Computed values

| crystal | space group | method | theoretical band gap [eV] | lab value |
|---|---|---|---|---|
| ditantalum silicide (Ta2Si) | I4/mcm, no. 140 | TM | 0.0 | band gap = 0 eV (metallic, no gap) |